Compound  Symmetry  Theory  Remark  Electron effective mass [m0]
Cd2Pb3S2Te3  Cm, no. 8  GGA-PBEsol  doubtful: the gap is so narrow that the bands may be inverted  0.17
GeSnO4  C2  GGA-PBEsol  -  0.49
Al4GaAs5 (aluminum gallium arsenide)  I-4, no. 82  mBJ  doubtful  0.37
Ga6Cd4O12S  I-43m, no. 217  LDA  -  0.24
Pb4TaNbO9 (lead tantalum niobium oxide)  P3c1, no. 158  r²SCAN  -  0.76
RbGaP (rubidium gallium phosphide)  C2/m, no. 12  LDA  -  0.21
NaCuS (sodium copper sulfide)  Cmcm, no. 63  r²SCAN  -  0.17
ZnMgSe2 (zinc magnesium selenide)  Pmc21, no. 26  GLLB-SC  -  0.19